Simulation summary

pair of neutral V and Y atoms in vacuum, lowest-energy spin-unrestricted solution found / scalar-relativistic MP2 (remark: less sure, as one determinant describes the pair poorly; unlike r2SCAN's) / net number of unpaired spins (1.8 Å apart): 0.00
gas-phase reaction HfCl4(OMe2) → HfCl4 + Me2O / ωB97M-V//PBE0-D3(BJ) (remark: not checked against measurements) / bond dissociation enthalpy at 298 K: 74.1 kJ/mol / Gibbs energy of reaction at 298 K and 1 bar: 30 kJ/mol / Gibbs energy of reaction at 500 K and 1 bar: -1 kJ/mol / Gibbs energy of reaction at 700 K and 1 bar: -32 kJ/mol
(0001)-oriented β-Si3N4 with surface concentrations of 6.0 × 10¹⁴ NH2/cm² and 6.0 × 10¹⁴ NH/cm², Hf atom (in C7H13HfN2; bonded to 2 N and 5 C, and to N of the surface) of the adsorbed product of the step N-Hf(C5H5)(NMe2)2* + NH3 → N-Hf(C5H5)(NH2)(NMe2)* + HNMe2 (earlier: HfCp(NMe2)3 binds at N-H and loses NMe2 as HNMe2), adsorbed at a surface density of 0.67 × 10¹⁴ per cm² / r2SCAN ΔSCF on r2SCAN+rVV10 geometries (remark: its lab check passed, but had no case like this; its calibration, in a metal, may not carry over; the product may have lower forms; less sure for a transition metal in a compound) / core-level Hf 4f7/2 binding energy (from the vacuum level of the adsorbate-free surface, calibrated to one measured line): 19.54 eV
borazine adsorbed on α-cristobalite SiO2(101) with 4.9 single silanols per nm², intact molecule, surface coverage 0.61 nm^-2 / ωB97M-V//r2SCAN+rVV10 (remark: the same calculation in r2SCAN+rVV10 missed its lab check) / adsorption energy (negative if bound): -0.55 eV
BCl3 adsorbed on θ-TaN(0001), with a full layer of NH in the places of the next N, coverage 1.12 per nm², intact / r2SCAN+rVV10 (remark: not checked against measurements; an idealized termination; a bond of the surface opens) / adsorption energy (negative if bound): -0.95 eV
wurtzite GaN co-doped with Zn (33.3% of cation sites) and Nb (16.7% of cation sites), fully relaxed Ga24Zn16Nb8N48 supercell, one special quasi-random structure / hybrid DFT (HSE06) (remark: not checked against measurements) / lattice constant a: 3.271 Å / lattice constant c: 5.221 Å
N vacancy with added F near the interface of Al2O3 on GaN(0001), Ga-face GaN(0001)/Al2O3, interface no. 1, 1.5 Å on the GaN side / hybrid DFT (HSE06) (remark: one site in one model) / net spin moment (charge state +1): 1 μB / length of the F atom's shortest bond, to Ga (charge state +1): 1.97 Å / intrinsic atomic orbital (IAO) charge of the F atom (charge state +1): -0.43 e / largest Hirshfeld spin of one atom, on Ga (charge state +1): 0.27 μB
the sublimation 1/2 In2(C5H9O2)2(Et)4(s) → InC9H19O2(g) (C5H9O2 has SMILES [O-]CC1CCCO1), molecular crystal, space group P21/c, 4 formula units per primitive cell, hypothetical packing copied from the Al analogue / r2SCAN+rVV10//rev-vdW-DF2 (remark: the same calculation in rev-vdW-DF2 missed its lab check on differences between like compounds) / static sublimation energy (no vibrations): 153.8 kJ/mol / sublimation enthalpy at 298 K (estimated as the static energy minus 2RT): 148.8 kJ/mol
the reaction Mo(C6H6)* → Mo(cyclo[CCHCHCHCHCH])* + H* on Si-terminated hexagonal MoSi2(10-11) / harmonic transition-state theory on RPBE//rev-vdW-DF2 / log10 of the forward rate constant in s⁻¹ (200 °C): -7.7 / log10 of the forward rate constant in s⁻¹ (300 °C): -4.1 / log10 of the forward rate constant in s⁻¹ (400 °C): -1.5 / log10 of the backward rate constant in s⁻¹ (300 °C, per site at unit coverages): -0.1
h-BN-like AlN with 8.33% Gd substitution on the cation sublattice, layers constrained to be planar, wz (0001) in-plane lattice, ε_∥ = +3%, 1 SQS, Al44Gd4N48 / DFT (LDA) (remark: the same calculation in HSE06 missed its lab check; 4f levels left out) / calculated band gap (counting any defect levels): 2.4 eV
interstitial O in loosely packed, low-density amorphous InGaZnO4 (5.24 g/cm³), site relaxing to a peroxide at q = 0, d(O–In) = 2.15, 2.43 Å on the first O and 2.15, 2.23 Å on the second, E_F = E_CBM, μ_O = ½E(O2) / HSE06 (relaxed in HSE06) (remark: a learned potential made the glass; not checked against measurements, and a related check on crystals missed; one site in one model; includes a lasting rearrangement of the glass) / formation energy (charge -1): 0.15 eV / formation energy (charge -2): -1.45 eV
Ge(100)-(2×1), with one H on each dimer atom, reaction Ge2H6 → GeH3* + GeH3*, 1.28 nm² cell / HSE06-D3(BJ)//r2SCAN+rVV10 (remark: r2SCAN+rVV10 missed its lab check on barriers) / activation barrier (from the adsorbed state): 2.58 eV / transition-state energy (relative to the separated reactants): 2.01 eV
hydroxylated monoclinic ZrO2(-111), with 4.5 bridging OH per nm², O atom (in C2F3O2; bonded to C, and to Zr of the surface; one of 2 alike) of the adsorbed product of the step OH* + CF3COOH → O2CCF3* + H2O, coverage 0.75 per nm² / HSE06 ΔSCF on r2SCAN+rVV10 geometries (remark: not checked against measurements; the product may have lower forms) / core-level O 1s binding-energy shift (relative to O bonded to C in gaseous CF3COOH): -2.37 eV
[Mn(H2O)6]³⁺ + HO2⁻ ⇌ [Mn(HO2)(H2O)5]²⁺ + H2O in water, ligand, in any protonation state: peroxide / r2SCAN-D4/SMD//B3LYP-D4 with 12 explicit outer waters (remark: the same calculation in ωB97M-V/SMD missed its lab check; the method's mean absolute error on like measurements is 1.9 log units; spin-contaminated) / log10 of the binding constant at 25 °C: 13.9
hydroxylated monoclinic HfO2(-111) surface (2.3 terminal OH/nm², 2.3 bridging OH/nm²), surface O atom (bonded to Hf, and to Si of the adsorbate; accepting an H bond from O; level with the adsorbate-free surface's top heavy atom) beside the adsorbed product of the step O-SiMe2(NMe2)* + H2O → O-SiMe2(OH)* + HNMe2 (earlier: SiMe2(NMe2)2 binds at O-H and loses NMe2 as HNMe2), adsorbed at a surface density of 0.76 × 10¹⁴ per cm² / r2SCAN ΔSCF on r2SCAN+rVV10 geometries (remark: its lab check passed, but had no case like this; the product may have lower forms) / core-level O 1s binding energy (from the vacuum level of the adsorbate-free surface, calibrated to one measured line): 535.55 eV / core-level O 1s binding-energy shift (relative to the substrate's own line): 0.35 eV / initial-state part of the O 1s shift (relative to the substrate's own line): -0.37 eV / final-state (screening) part of the O 1s shift (relative to the substrate's own line): 0.72 eV
alpha-gallium(III) nitride, defect pair of a Ga vacancy and F in an interstitial position (V_Ga–F_i), charge -2, atom: N with 3 Ga at 1.84 Å, 2.6 Å from the defect / DFT (r2SCAN) / Bader charge of N (ground state): -1.58 e / change in the Bader charge of N (from the perfect crystal): 0.03 e